Q: What does r2SCAN give for nickel at the cobalt position in RhCo (P-6m2) (1 out of 18) (remark: doubtful: it includes the strain energy of another functional's geometry)?
A: The ΔE_sub is -0.05 eV.